First-principles data

- gamma-Ni₂O₄Si, temperature: 300: r²SCAN+U (remark: without scattering by spins) maximum directional κL at 300 K from the r2SCAN+U phonon Boltzmann transport equation 28.11 W/m-K, κl,avg (300 K, isotopically pure, BTE, r²SCAN+U) 28.86 W/m-K, lattice thermal conductivity along the a axis at 300 K from the Boltzmann transport equation with r2SCAN+U 28.11 W/m-K, lattice thermal conductivity along the b axis at 300 K (BTE, r2SCAN+U) 28.11 W/m-K, c-axis lattice thermal conductivity at 300 K from the Boltzmann transport equation with r2SCAN+U 28.11 W/m-K
- 3R-CuO₂Rh, temperature: 300: r²SCAN+U maximum directional κL at 300 K from the r2SCAN+U phonon Boltzmann transport equation 76.39 W/m-K, κl,avg (300 K, isotopically pure, BTE, r²SCAN+U) 75.46 W/m-K, r2SCAN+U BTE 4ph share of heat-carrying phonon scattering at T = 300 K 20.8 %, phonon mean free path at 50% cumulative lattice thermal conductivity at 300 K (BTE, r2SCAN+U) 82.4 nm, lattice thermal conductivity along the a axis at 300 K from the Boltzmann transport equation with r2SCAN+U 76.39 W/m-K, lattice thermal conductivity along the b axis at 300 K (BTE, r2SCAN+U) 76.39 W/m-K
- O3-FeNaO₂, temperature: 300: r²SCAN+U (remark: without scattering by spins) maximum directional κL at 300 K from the r2SCAN+U phonon Boltzmann transport equation 13.77 W/m-K, κl,avg (300 K, isotopically pure, BTE, r²SCAN+U) 11.68 W/m-K, lattice thermal conductivity along the a axis at 300 K from the Boltzmann transport equation with r2SCAN+U 13.77 W/m-K, lattice thermal conductivity along the b axis at 300 K (BTE, r2SCAN+U) 13.77 W/m-K, c-axis lattice thermal conductivity at 300 K from the Boltzmann transport equation with r2SCAN+U 7.43 W/m-K
- Ni2Cr2Ge2O9 (P-3c1), temperature: 300: r²SCAN+U (remark: without scattering by spins) maximum directional κL at 300 K from the r2SCAN+U phonon Boltzmann transport equation 23.79 W/m-K, κl,avg (300 K, isotopically pure, BTE, r²SCAN+U) 22.79 W/m-K, lattice thermal conductivity along the a axis at 300 K from the Boltzmann transport equation with r2SCAN+U 21.53 W/m-K, lattice thermal conductivity along the b axis at 300 K (BTE, r2SCAN+U) 21.53 W/m-K, c-axis lattice thermal conductivity at 300 K from the Boltzmann transport equation with r2SCAN+U 23.79 W/m-K
- FOV (P2₁/m, No. 11), temperature: 300: r²SCAN+U (remark: without scattering by spins) maximum directional κL at 300 K from the r2SCAN+U phonon Boltzmann transport equation 28.90 W/m-K, κl,avg (300 K, isotopically pure, BTE, r²SCAN+U) 16.00 W/m-K, lattice thermal conductivity along the a axis at 300 K from the Boltzmann transport equation with r2SCAN+U 9.40 W/m-K, lattice thermal conductivity along the b axis at 300 K (BTE, r2SCAN+U) 28.90 W/m-K, c-axis lattice thermal conductivity at 300 K from the Boltzmann transport equation with r2SCAN+U 9.65 W/m-K
- TiTaO4 (P-421m), temperature: 300: r²SCAN+U (remark: without scattering by spins) maximum directional κL at 300 K from the r2SCAN+U phonon Boltzmann transport equation 10.82 W/m-K, κl,avg (300 K, isotopically pure, BTE, r²SCAN+U) 10.28 W/m-K, lattice thermal conductivity along the a axis at 300 K from the Boltzmann transport equation with r2SCAN+U 10.82 W/m-K, lattice thermal conductivity along the b axis at 300 K (BTE, r2SCAN+U) 10.82 W/m-K, c-axis lattice thermal conductivity at 300 K from the Boltzmann transport equation with r2SCAN+U 9.10 W/m-K
- Na2PbNiO4 (P2/c), temperature: 300: r²SCAN+U (remark: without scattering by spins) maximum directional κL at 300 K from the r2SCAN+U phonon Boltzmann transport equation 5.63 W/m-K, κl,avg (300 K, isotopically pure, BTE, r²SCAN+U) 4.53 W/m-K, lattice thermal conductivity along the a axis at 300 K from the Boltzmann transport equation with r2SCAN+U 3.69 W/m-K, lattice thermal conductivity along the b axis at 300 K (BTE, r2SCAN+U) 4.49 W/m-K, c-axis lattice thermal conductivity at 300 K from the Boltzmann transport equation with r2SCAN+U 5.63 W/m-K
- 3R-AlCuO₂, temperature: 300, grain: 20: r²SCAN+U maximum directional κL at 300 K from the r2SCAN+U phonon Boltzmann transport equation 72.97 W/m-K, κl,avg (300 K, isotopically pure, BTE, r²SCAN+U) 62.55 W/m-K, r2SCAN+U BTE 4ph share of heat-carrying phonon scattering at T = 300 K 8.7 %, phonon mean free path at 50% cumulative lattice thermal conductivity at 300 K (BTE, r2SCAN+U) 81.7 nm, lattice thermal conductivity along the a axis at 300 K from the Boltzmann transport equation with r2SCAN+U 55.95 W/m-K, lattice thermal conductivity along the b axis at 300 K (BTE, r2SCAN+U) 55.95 W/m-K [lab value: thermal conductivity = 3.5 W/(m K) (delafossite, 298 K, bulk material)]
- Ca5Zn4V6O24 (I4122), temperature: 300: r²SCAN+U maximum directional κL at 300 K from the r2SCAN+U phonon Boltzmann transport equation 2.35 W/m-K, κl,avg (300 K, isotopically pure, BTE, r²SCAN+U) 2.21 W/m-K, r2SCAN+U BTE 4ph share of heat-carrying phonon scattering at T = 300 K 5.3 %, phonon mean free path at 50% cumulative lattice thermal conductivity at 300 K (BTE, r2SCAN+U) 30.7 nm, lattice thermal conductivity along the a axis at 300 K from the Boltzmann transport equation with r2SCAN+U 2.35 W/m-K, lattice thermal conductivity along the b axis at 300 K (BTE, r2SCAN+U) 2.35 W/m-K
- MgMnO₂ (R-3m, No. 166), temperature: 300, grain: 20: r²SCAN+U (remark: without scattering by spins) maximum directional κL at 300 K from the r2SCAN+U phonon Boltzmann transport equation 13.33 W/m-K, κl,avg (300 K, isotopically pure, BTE, r²SCAN+U) 12.97 W/m-K, lattice thermal conductivity along the a axis at 300 K from the Boltzmann transport equation with r2SCAN+U 13.33 W/m-K, lattice thermal conductivity along the b axis at 300 K (BTE, r2SCAN+U) 13.33 W/m-K, c-axis lattice thermal conductivity at 300 K from the Boltzmann transport equation with r2SCAN+U 11.68 W/m-K
- Cu₃O₄Pd (Cmmm, No. 65), temperature: 300: r²SCAN+U (remark: without scattering by spins) maximum directional κL at 300 K from the r2SCAN+U phonon Boltzmann transport equation 73.49 W/m-K, κl,avg (300 K, isotopically pure, BTE, r²SCAN+U) 59.05 W/m-K, lattice thermal conductivity along the a axis at 300 K from the Boltzmann transport equation with r2SCAN+U 73.49 W/m-K, lattice thermal conductivity along the b axis at 300 K (BTE, r2SCAN+U) 53.55 W/m-K, c-axis lattice thermal conductivity at 300 K from the Boltzmann transport equation with r2SCAN+U 42.00 W/m-K
- BCuO₂ (I-42d, No. 122), temperature: 300: r²SCAN+U maximum directional κL at 300 K from the r2SCAN+U phonon Boltzmann transport equation 10.04 W/m-K, κl,avg (300 K, isotopically pure, BTE, r²SCAN+U) 9.63 W/m-K, r2SCAN+U BTE 4ph share of heat-carrying phonon scattering at T = 300 K 24.0 %, phonon mean free path at 50% cumulative lattice thermal conductivity at 300 K (BTE, r2SCAN+U) 56.8 nm, lattice thermal conductivity along the a axis at 300 K from the Boltzmann transport equation with r2SCAN+U 9.27 W/m-K, lattice thermal conductivity along the b axis at 300 K (BTE, r2SCAN+U) 9.27 W/m-K
- Lu₅Mo₂O₁₂ (C2, No. 5), temperature: 300: r²SCAN+U (remark: without scattering by spins) maximum directional κL at 300 K from the r2SCAN+U phonon Boltzmann transport equation 5.00 W/m-K, κl,avg (300 K, isotopically pure, BTE, r²SCAN+U) 4.39 W/m-K, lattice thermal conductivity along the a axis at 300 K from the Boltzmann transport equation with r2SCAN+U 4.40 W/m-K, lattice thermal conductivity along the b axis at 300 K (BTE, r2SCAN+U) 5.00 W/m-K, c-axis lattice thermal conductivity at 300 K from the Boltzmann transport equation with r2SCAN+U 3.58 W/m-K
- AlWO4 (C2/m), temperature: 300, grain: 20: r²SCAN+U maximum directional κL at 300 K from the r2SCAN+U phonon Boltzmann transport equation 44.45 W/m-K, κl,avg (300 K, isotopically pure, BTE, r²SCAN+U) 32.64 W/m-K, r2SCAN+U BTE 4ph share of heat-carrying phonon scattering at T = 300 K 2.0 %, phonon mean free path at 50% cumulative lattice thermal conductivity at 300 K (BTE, r2SCAN+U) 69.9 nm, lattice thermal conductivity along the a axis at 300 K from the Boltzmann transport equation with r2SCAN+U 24.98 W/m-K, lattice thermal conductivity along the b axis at 300 K (BTE, r2SCAN+U) 44.45 W/m-K
- B₂MnNiO₆ (R-3, No. 148), temperature: 300: r²SCAN+U (remark: without scattering by spins) maximum directional κL at 300 K from the r2SCAN+U phonon Boltzmann transport equation 26.51 W/m-K, κl,avg (300 K, isotopically pure, BTE, r²SCAN+U) 24.48 W/m-K, lattice thermal conductivity along the a axis at 300 K from the Boltzmann transport equation with r2SCAN+U 26.51 W/m-K, lattice thermal conductivity along the b axis at 300 K (BTE, r2SCAN+U) 26.51 W/m-K, c-axis lattice thermal conductivity at 300 K from the Boltzmann transport equation with r2SCAN+U 18.73 W/m-K
- CoCr₄MnO₈ (F-43m, No. 216), temperature: 300: r²SCAN+U (remark: without scattering by spins) maximum directional κL at 300 K from the r2SCAN+U phonon Boltzmann transport equation 39.50 W/m-K, κl,avg (300 K, isotopically pure, BTE, r²SCAN+U) 39.80 W/m-K, lattice thermal conductivity along the a axis at 300 K from the Boltzmann transport equation with r2SCAN+U 39.50 W/m-K, lattice thermal conductivity along the b axis at 300 K (BTE, r2SCAN+U) 39.50 W/m-K, c-axis lattice thermal conductivity at 300 K from the Boltzmann transport equation with r2SCAN+U 39.50 W/m-K